Computed values

Al3 In4 P6 Sb1 [Cm, monoclinic], +4.5% shear strain between [001] and [010]; PET-OMAD-S (machine-learned potential) (remark: without LO-TO splitting); highest optical phonon frequency at Γ 422 cm^-1
Nb2 Ru1 [I4/mcm, tetragonal], on the lattice of Nb2Fe; DFT-HSE06 (remark: without LO-TO splitting); highest optical phonon frequency at Γ 319 cm^-1
Al3 Ni2 [Immm, orthorhombic]; DFT-r2SCAN (remark: without LO-TO splitting); highest optical phonon frequency at Γ 375 cm^-1
As4 Cs1 K1 Mg4 Rb2 [I4mm, tetragonal]; PET-OMat-S (machine-learned potential) (remark: without LO-TO splitting); highest optical phonon frequency at Γ 295 cm^-1